[r²SCAN with HSE06 band edges] orthorhombic gallium orthovanadate (#63), substitutional Si on the Ga site, in the growth that favours it most (remark: further charges may be stable): energy of defect formation with the Fermi level at the gap centre = 0.84 eV
[r²SCAN with HSE06 band edges] In2TiO5 (Pnma), Er on In's site, site 4c at 0.1 0.25 0.08, in the growth that favours it most (remark: further charges may be stable): energy of defect formation with the Fermi level at the gap centre = 0.20 eV